We ran r²SCAN+D3(BJ) on a 2D sheet of CdI2 (cadmium iodide) and found that its E_vac − E_CBM is 3.72 eV. When GaN in P63/mmc (at 6 GPa) is calculated with DFT-PBE (remark: doubtful: the pseudopotential, basis or grid may have caused an error), the calculated smallest direct gap is 1.787 eV. As measured, GaN (2H, P63mc) at ambient pressure has a band gap of 3.5 eV (2 K, gap at Gamma). We ran MACE-MPA-0 (machine-learned potential) on Nb3Mo3C4 in P4mm (ε_biax = +1.6% in the (001) plane) and found that its V/N is 12.6 Å³ per atom. We ran DFT (LDA) on Ga4In3Sb7 in R3m and found that its calculated VBM–CBM gap is 0.00 eV. When LiAg3Cl4 in P-43m is calculated with DFT-PBE, the calculated VBM–CBM gap is 1.96 eV. We ran DFT-PBEsol on Si2GeO6 in C222 (ε_biax = +2% in the (001) plane) (remark: doubtful) and found that its orientationally averaged effective hole mass (harmonic average) is 2.645 m0. When WMoS2Se2 in P-6m2 (ε_biax = -3% in the (0001) plane) is calculated with PBE+D3(BJ), the length of lattice vector a is 3.116 Å, the c-axis length is 12.54 Å, the crystal density is 7.904 g/cc, the avg. NN distance r_NN is 2.451 Å, the shortest S–X distance (X in the first shell) is 2.393 Å and the maximum first-shell bond length around sulfur is 2.393 Å. We ran DFT (r2SCAN) on Ca3AsF3 in Pm-3m and found that its calculated smallest direct gap is 2.727 eV.